Computed values

a-SiO₂ with 4.1 surface OH sites per nm², band of the bend of OH bonded to Si (mixed with the motion of the slab's own bonds; Si-O stretch of OH bonded to Si; the 2nd highest in wavenumber of 3 such; one mode per cell) at the reacting site before the step O-H* + SiMe3(NEt2) → O-SiMe2(NEt2)* + CH4, 1.5 nm² cell | r2SCAN+rVV10 (remark: not checked against measurements; one small patch, and a learned potential made the glass; less sure, as it couples to atoms that were held) | infrared intensity (per cell, field normal to the surface) 62 km/mol